Computed values

Formula	System	Theory	Remark	Log10 of the equilibrium fractional coverage by the intact molecule, ignoring reactions (250 °C)
model SiOCH: methylated a-SiO$_2$, 2.8 Si-CH$_3$ nm⁻², 1.4 OH nm⁻²	GeCl4 adsorbed, 1.45 nm² cell, gas at 10 Pa	transition-state theory on r2SCAN+rVV10	not checked against measurements; one patch of a glass that a learned potential made; the slab may have a lower form	-8.1